First-principles data

r2SCAN meta-GGA predicts that Zr4PbC2Se [P-6m2] has a ΔE$_{f}$ of -1.1 eV per atom.
DFT (PBEsol) gives Pd$_{3}$Si$_{4}$ [C2/m] a ΔE$_{f}$ of -0.4 eV per atom.
PET-MAD-S 1.6 (machine-learned potential) predicts that ordered Ge$_{0.5}$Sn$_{0.5}$TaC [I$\bar{4}$m2] (remark: doubtful: it relaxed to a cell whose proportions differ from the given one's by over 8%) has a ΔE$_{f}$ of 0.5 eV per atom.
DFT-LDA predicts that Mo17O47 [P2/m] (remark: doubtful: it includes the strain energy of another functional's geometry) has a ΔE$_{f}$ of -2.4 eV per atom.
r2SCAN meta-GGA gives Be$_{2}$Cd$_{3}$Se$_{3}$Te$_{2}$ [R3m] a ΔE$_{f}$ of -0.6 eV per atom.
MACE-MPA-0 (machine-learned potential) predicts that SnGe5Se5Te [P2/m] has a ΔE$_{f}$ of -0.2 eV per atom.
AM05 gives ZnRhCl$_{6}$ [R$\bar{3}$] (remark: doubtful: it includes the strain energy of another functional's geometry) a ΔE$_{f}$ of -0.6 eV per atom.
rVV10 gives AuSnBi [R$\bar{3}$m] a ΔE$_{f}$ of 0.0 eV per atom.
BEEF-vdW predicts that Ba2CoNaN [P4/mmm] has a ΔE$_{f}$ of -0.1 eV per atom.
SOGGA11 predicts that ErFeC2 [Amm2] has a ΔE$_{f}$ of -0.4 eV per atom.
HSE06 hybrid DFT gives In$_{4}$Al$_{3}$As$_{4}$Sb$_{3}$ [R3m] (remark: doubtful: it includes the strain energy of another functional's geometry) a ΔE$_{f}$ of -0.3 eV per atom.
WC predicts that Tl$_{2}$SnF$_{6}$ [Fm$\bar{3}$m] (remark: doubtful: it includes the strain energy of another functional's geometry) has a ΔE$_{f}$ of -2.2 eV per atom.